α-quartz SiO2 (space group P3221), vacancy of O next to a vacancy of O, charge +2, atom: O with 3 Si at 1.77 to 1.81 Å, 1.8 Å from the defect by r²SCAN (remark: the vacancy's electrons may be shared out unevenly) → Bader charge of O (ground state) -1.65 e, change in the Bader charge of O (from the perfect crystal) -0.03 e
bare m-HfO2(-111) surface, surface O atom (bonded to N of the adsorbate; 2.2 Å above the adsorbate-free surface's top heavy atom) beside reacted NF3 (split into NO (with O from the slab, with no bond to the surface) and 3 × F (on Hf)), coverage 0.76 × 10¹⁴ cm⁻² by r2SCAN on r2SCAN+rVV10 geometries (remark: other products may be lower) → Bader charge of O (ground state) -0.57 e